Computed values

Calculations on a sheet of Ta2Se with r2SCAN+SOC yield an electronic DOS in a window of about ±0.4 eV centered on the Fermi energy of 0.558 states/eV per atom.

Calculations on Sn2InNi3 (P6/mmm) with r2SCAN+SOC yield an electronic DOS in a window of about ±0.4 eV centered on the Fermi energy of 0.413 states/eV per atom.

Calculations on SrAlSi2 (P-3m1) with r²SCAN yield an electronic DOS in a window of about ±0.4 eV centered on the Fermi energy of 0.178 states/eV per atom.

With r2SCAN+SOC, we obtain for Pb substituting for Ag in Y4Ag (I4/m) (1 in 5) an electronic DOS in a window of about ±0.4 eV centered on the Fermi energy of 1.282 states/eV per atom.